Computed values

Q: What does r2SCAN meta-GGA give for a Co atom occupying a Hf lattice site (CoHf) in ordered Hf0.5Zr0.5O2 (Pc, monoclinic) (total spin moment of 4 μB in the +1 charge state and 5 μB in the 0 charge state, with a metastable structure in the +1 charge state) (remark: the same atoms are lower as another defect; may be a broken-symmetry spin state; a lower electronic state was found; the spin is unsure; the host itself traps this carrier about as well; this method missed its lab check)?
A: The transition level above valence band (+1/0) is 0.22 eV and the transition level below conduction band (+1/0) is 4.25 eV.